DFT results

When Zr2CoGa in P21/m, monoclinic is calculated with PBEsol, the calculated band gap is 0.00 eV.
When the (010) surface of FeNb2O6 in C2/m, monoclinic (3.7 Å film) is calculated with r2SCAN+rVV10, the electron affinity is 3.83 eV.
We ran PBEsol on Mn3Fe3Ni4 in P4/mmm, tetragonal (remark: doubtful) and found that its elastic constant C13 is 164.5 GPa, its elastic constant C33 is 361.5 GPa, its elastic constant C44 is 169.5 GPa, its largest spin moment on one atom is 2.497 μB, its Poisson's ratio (Hill average) is 0.262 and its longitudinal speed of sound in a polycrystal is 6.610 km/s.
We ran LDA on an As-on-Te substitution in KAuTe2 in P4/mbm, tetragonal (1 in 16) and found that its net spin moment of the cell is 1 μB and its largest spin moment on one atom is 0.544 μB.
When neutral antisite Au on the Sn sublattice in AgAuSn in F-43m, cubic (24-atom cell, from the pure elements) is calculated with PET-OMAD-S (machine-learned potential), the defect formation energy is 1.16 eV.
When N substituting for O (5-fold site) in SrTiO3 in Imma (16.7% N) is calculated with r2SCAN0 (remark: doubtful), the net spin moment of the cell is 1 μB.
We ran SevenNet-0+D3(BJ) (machine-learned potential) on a neutral Te vacancy (site 1 of 2) in ScSb3Se4Te2 in P1 (30-atom cell, from the pure elements) and found that its defect formation energy is 1.14 eV.
When Sr4RhAg in C2/c, monoclinic is calculated with PBEsol (remark: without LO-TO splitting), the top optical phonon is 144 cm-1.
We ran r2SCAN on neutral N at an interstitial site in Zr3Pt2PdZn3 in P31m, trigonal (27-atom cell) and found that its density of states within about 0.4 eV of the Fermi level is 0.552 states/eV per atom.
When YGaCu2O4 in Imm2, orthorhombic is calculated with SevenNet-l3i5 (machine-learned potential), the energy of formation is -1.78 eV/atom.
We ran HISS on the (100) surface of MgTaRh2 in I4/mmm, tetragonal (4.2 Å film) and found that its calculated band gap is 0.00 eV.
We ran r2SCAN+rVV10 on the (100) surface of BaCaCdAs2 in Cmc21 (4.4 Å film) and found that its ionization energy is 2.66 eV.
When the neutral Mn self-interstitial in Mn3WO6 in R-3, rhombohedral (40-atom cell) is calculated with HSE12 (remark: not the ground state), the calculated widest gap near the Fermi level is 2.063 eV, the calculated gap between filled and empty levels is 2.063 eV, the net spin moment of the cell is 63 μB and the largest spin moment on one atom is 4.417 μB.
When a neutral Pt vacancy in ScHfPt in Pnma (24-atom cell, from the pure elements) is calculated with HSE06 (remark: doubtful: it includes the strain energy of another functional's geometry), the defect formation energy is 4.78 eV.
When a P-on-Sb substitution (site 3 of 4) in GaAl4AsSb4 in R3m, rhombohedral (1 in 28) is calculated with PBEsol, the substitution energy is -0.72 eV.
We ran HSE06 on CoCuPt2NiAl5 in Amm2 and found that its density of states within about 0.4 eV of the Fermi level is 0.222 states/eV per atom, its spin polarisation near the Fermi level is -3.52 % and its largest spin moment on one atom is 1.537 μB.
We ran HSE06 on the (010) surface of ScZrZn3 in Cmcm, orthorhombic (12.7 Å film) and found that its work function is 3.17 eV.
We ran PBEsol on a Cd-on-Nb substitution (5-fold site) in gamma-Nb4N3 in I4/mmm, tetragonal (1 in 20) and found that its substitution energy is 3.46 eV.
When TlCuF3 in I4/mcm, tetragonal is calculated with optB88-vdW, the density of states within about 0.4 eV of the Fermi level is 0.269 states/eV per atom.
We ran r2SCAN+SOC on Pt3Cu2In in Cmmm, orthorhombic and found that its density of states within about 0.4 eV of the Fermi level is 0.398 states/eV per atom.
We ran r2SCAN on a Ge-on-O substitution (site 3 of 4) in YInO3 in P63cm, hexagonal (1 in 18) and found that its substitution energy is 8.97 eV.
When the (11-20) surface of Co4PtNi2 in R3m, rhombohedral (5.1 Å film) is calculated with r2SCAN, the mean distance to the nearest neighbour is 2.371 Å, the distance between the film's outermost nuclei is 4.229 Å and the shortest distance between two atoms is 2.306 Å.
We ran PBEsol on neutral F at an interstitial site in Mg3CdZn2O6 in C222, orthorhombic (24-atom cell) and found that its net spin moment of the cell is 0.992 μB and its largest spin moment on one atom is 0.151 μB.
When a Ca-on-Ga substitution in wolframite-type GaTaO4 (1 in 4) is calculated with r2SCAN, the lattice constant a is 4.690 Å, the lattice constant b is 5.655 Å, the lattice constant c is 5.067 Å, the mean distance from the doped site to its 6 nearest neighbours is 2.248 Å and the change in volume per atom is 5.636 %.
When the (110) surface of CrGeO4 in I41md, tetragonal (8.8 Å film) is calculated with r2SCAN+rVV10, the work function is 7.08 eV.
We ran r2SCAN on a Ca-on-Ag substitution in PtAg3 in Pm-3m, cubic (1 in 24) and found that its density of states within about 0.4 eV of the Fermi level is 0.254 states/eV per atom.
When the (010) surface of La3Al4Ge2 in C2/m (8.6 Å film) is calculated with rev-vdW-DF2, the density of states within about 0.2 eV of the Fermi level is 0.619 states/eV per atom.
We ran r2SCAN on the (100) surface of SrRuSi2 in P21/m, monoclinic (9.0 Å film) and found that its surface energy is 1.07 J/m2.
We ran r2SCAN+rVV10+SOC on the (11-20) surface of CuGePS in R3m, rhombohedral (3.7 Å film) and found that its ionization energy is 5.53 eV.
We ran r2SCAN on Cd substituting for In in In2GaAs3 in I-4m2 (10% Cd) and found that its lattice constant a is 4.204 Å, its lattice constant c is 17.97 Å, its mean distance from the doped site to its 4 nearest neighbours is 2.618 Å and its change in volume per atom is -0.198 %.
When a neutral Zn-on-Sn antisite in PtCuZn3Sn2 in P63/mmc (42-atom cell) is calculated with HISS, the density of states within about 0.4 eV of the Fermi level is 0.203 states/eV per atom.
When a Sb-on-Se substitution (site 4 of 7) in Hf2Zr3Se7Te3 in P1, triclinic (1 in 14) is calculated with r2SCAN+D3(BJ), the substitution energy is 2.50 eV.